Computed values

KNa2FeO3 (Pnma) by r2SCAN+U -> crystal density 3.05 g/cm3, E_hull (compound itself excluded from the hull) -10 meV/atom
La4IrO7 (C2/m) by r2SCAN -> crystal density 7.66 g/cm3, E_hull (compound itself excluded from the hull) 60 meV/atom, cohesive energy Ec 6.71 eV atom⁻¹, density of states at the Fermi energy 0.17 per eV per atom
Ba3In2O5F2 (I4/mmm) by r2SCAN -> crystal density 6.29 g/cm3, E_hull (compound itself excluded from the hull) 10 meV/atom, cohesive energy Ec 5.03 eV atom⁻¹
CuSbTe (Pbcn) by r2SCAN -> crystal density 6.09 g/cm3, E_hull (compound itself excluded from the hull) 6 meV/atom, cohesive energy Ec 2.98 eV atom⁻¹
In2TeS4 (I4/m) by r2SCAN+rVV10 -> crystal density 4.51 g/cm3, E_hull (compound itself excluded from the hull) 48 meV/atom, cohesive energy Ec 3.38 eV atom⁻¹
LiV4O10 (P1) by r2SCAN+U -> crystal density 2.93 g/cm3, E_hull (compound itself excluded from the hull) 50 meV/atom
Se2I2 (Aea2) by r2SCAN+rVV10 -> crystal density 4.95 g/cm3, E_hull (compound itself excluded from the hull) 9 meV/atom, cohesive energy Ec 2.05 eV atom⁻¹
NdZnSn (P6_3/mmc) by r2SCAN -> crystal density 7.32 g/cm3, E_hull (compound itself excluded from the hull) -86 meV/atom, density of states at the Fermi energy 0.17 per eV per atom
D011 NiAl3 by r2SCAN -> crystal density 4.05 g/cm3, E_hull (compound itself excluded from the hull) -12 meV/atom, cohesive energy Ec 4.27 eV atom⁻¹, density of states at the Fermi energy 0.26 per eV per atom [lab value: density = 3.957 g/cm³ (X-ray)]
zinc-blende InP (F-43m) by r2SCAN -> crystal density 4.70 g/cm3, E_hull (compound itself excluded from the hull) -281 meV/atom, cohesive energy Ec 3.27 eV atom⁻¹ [lab value: density = 4.787 g/cm³ (300 K), cohesive energy = 158.6 kcal/mol]
Ag2MgSiSe3S (P1) by r2SCAN -> crystal density 4.61 g/cm3, cohesive energy Ec 3.49 eV atom⁻¹
CsCl-type CoSi by r2SCAN -> crystal density 6.85 g/cm3, cohesive energy Ec 5.02 eV atom⁻¹, density of states at the Fermi energy 0.287 per eV per atom [lab value: CoSi (P213): density = 6.58 g/cm³]
NaScTiO4 (Pmc2_1) by r2SCAN -> crystal density 3.88 g/cm3, E_hull (compound itself excluded from the hull) 10 meV/atom, cohesive energy Ec 6.26 eV atom⁻¹
BaMn2As2 (I4/mmm) by r2SCAN -> crystal density 5.64 g/cm3, E_hull (compound itself excluded from the hull) -183 meV/atom, cohesive energy Ec 3.84 eV atom⁻¹
HfTi5N5 (C2/m) by r2SCAN -> crystal density 6.84 g/cm3, E_hull (compound itself excluded from the hull) 36 meV/atom, cohesive energy Ec 6.69 eV atom⁻¹, density of states at the Fermi energy 0.50 per eV per atom
cubic AlSb by r2SCAN+rVV10 -> crystal density 4.23 g/cm3, E_hull (compound itself excluded from the hull) -238 meV/atom, cohesive energy Ec 3.51 eV atom⁻¹ [lab value: density = 4.26 g/cm³ (cubic, 298 K), cohesive energy = 160 kcal/mol]
Ag2HgGeSe3S (Cm) by r2SCAN+rVV10 -> crystal density 6.30 g/cm3, E_hull (compound itself excluded from the hull) 24 meV/atom, cohesive energy Ec 3.02 eV atom⁻¹
orthorhombic LaFeO3 by r2SCAN+U+rVV10 -> crystal density 6.66 g/cm3, E_hull (compound itself excluded from the hull) -101 meV/atom [lab value: density = 6.631 g/cm³ (perovskite, from unit-cell volume)]
Zn2InGaO5 (P63/mmc) by r2SCAN -> crystal density 6.22 g/cm3, E_hull (compound itself excluded from the hull) 16 meV/atom, cohesive energy Ec 4.31 eV atom⁻¹
ZrV3O9 (Cc) by r2SCAN+U -> crystal density 2.92 g/cm3, E_hull (compound itself excluded from the hull) 50 meV/atom
KDy2Cu3S5 (Cmcm) by r2SCAN+rVV10 -> crystal density 5.48 g/cm3
Rb2Mn3S4 (Ibam) by r2SCAN -> crystal density 3.47 g/cm3, E_hull (compound itself excluded from the hull) -75 meV/atom, cohesive energy Ec 3.87 eV atom⁻¹ [lab value: density = 3.42 g/cm³ (orthorhombic, Cs2Mn3S4 type, single crystal, X-ray)]
TlSrF5 (C2/c) by r2SCAN -> crystal density 6.85 g/cm3, E_hull (compound itself excluded from the hull) -3 meV/atom, cohesive energy Ec 4.18 eV atom⁻¹
Ir4Si5 (P2_1/m) by r2SCAN -> crystal density 11.58 g/cm3, E_hull (compound itself excluded from the hull) -4 meV/atom, cohesive energy Ec 6.48 eV atom⁻¹, density of states at the Fermi energy 0.14 per eV per atom